GGA-PBEsol run on Ni4ZnO5 (Immm), -2.25% equibiaxial strain in (001), other strain components zero (remark: doubtful) finished: mean distance to the nearest neighbour = 2.030 Å, shortest distance from Ni to its first shell of neighbours = 2.025 Å, longest distance from Ni to its first shell of neighbours = 2.067 Å
GGA-PBEsol run on NaLaTa2O6 (P4/mmm), +2% equibiaxial strain in (110), other strain components zero finished: mean distance to the nearest neighbour = 2.181 Å, shortest distance from Na to its first shell of neighbours = 2.832 Å, longest distance from Na to its first shell of neighbours = 2.956 Å
GGA-PBE run on ordered Si0.5Sn0.5 (P63mc), +1% equibiaxial strain in (0001), other strain components zero finished: mean distance to the nearest neighbour = 2.642 Å, shortest distance from Si to its first shell of neighbours = 2.642 Å, longest distance from Si to its first shell of neighbours = 2.646 Å
GGA-PBEsol run on hcp copper finished: mean distance to the nearest neighbour = 2.521 Å, lattice constant a = 2.521 Å, lattice constant c = 4.117 Å, mean distance from the Cu site to its 12 nearest neighbours = 2.521 Å
GGA-PBEsol run on columbite magnesium metaniobate, +1.5% shear deformation between [100] and [010] finished: mean distance to the nearest neighbour = 1.891 Å, shortest distance from O to its first shell of neighbours = 1.805 Å, longest distance from O to its first shell of neighbours = 2.314 Å
GGA-PBE run on HfMoS4, isolated sheet finished: mean distance to the nearest neighbour = 2.467 Å, height between the outermost atoms = 3.057 Å, lattice constant a = 3.417 Å, lattice constant b = 5.962 Å, mean distance from the Mo site to its 6 nearest neighbours = 2.456 Å
r2SCAN+D3(BJ) run on hydrogen (Cmmm), +2.25% shear deformation between [010] and [100] finished: mean distance to the nearest neighbour = 0.741 Å, shortest distance from H to its first shell of neighbours = 0.741 Å, longest distance from H to its first shell of neighbours = 0.741 Å
GGA-PBE run on La2CoZrO6 (Fm-3m), using the La2CoTiO6 cell parameters finished: mean distance to the nearest neighbour = 2.096 Å, mean distance from the Zr site to its 6 nearest neighbours = 2.023 Å
r²SCAN run on Cs2PtI6 (Fm-3m), on the lattice of Rb2PtI6 finished: mean distance to the nearest neighbour = 2.991 Å, mean distance from the Cs site to its 12 nearest neighbours = 4.025 Å
r²SCAN run on HfSSe, isolated sheet, ε_biax = +1% in plane finished: mean distance to the nearest neighbour = 2.586 Å, height between the outermost atoms = 3.241 Å, shortest distance from Se to its first shell of neighbours = 2.664 Å, longest distance from Se to its first shell of neighbours = 2.688 Å
GGA-PBEsol run on Nb3Mo3PtAl (Pmm2), -3% strain along the [100] axis, no transverse cell relaxation finished: mean distance to the nearest neighbour = 2.544 Å, shortest distance from Mo to its first shell of neighbours = 2.421 Å, longest distance from Mo to its first shell of neighbours = 3.091 Å
GGA-PBEsol run on Pb2TiSnO6 (Pmm2), +2.4% equibiaxial strain in (001), other strain components zero finished: mean distance to the nearest neighbour = 2.062 Å, shortest distance from O to its first shell of neighbours = 1.752 Å, longest distance from O to its first shell of neighbours = 2.134 Å
GGA-PBEsol run on Co7Cu3 (Amm2), +2% strain along the [010] axis, no transverse cell relaxation finished: mean distance to the nearest neighbour = 2.453 Å, shortest distance from Co to its first shell of neighbours = 2.427 Å, longest distance from Co to its first shell of neighbours = 2.576 Å
r²SCAN run on Hf3ZrO8 (P1), +3% shear strain between [010] and [001] finished: mean distance to the nearest neighbour = 2.069 Å, shortest distance from O to its first shell of neighbours = 2.027 Å, longest distance from O to its first shell of neighbours = 2.299 Å
r²SCAN run on TiCd (P4/nmm), using the TiAg cell parameters finished: mean distance to the nearest neighbour = 2.837 Å, mean distance from the Cd site to its 12 nearest neighbours = 2.925 Å
GGA-PBEsol run on lead metastannate (Pm-3m), using the PbTiO3 cell parameters finished: mean distance to the nearest neighbour = 2.121 Å, mean distance from the Sn site to its 6 nearest neighbours = 1.959 Å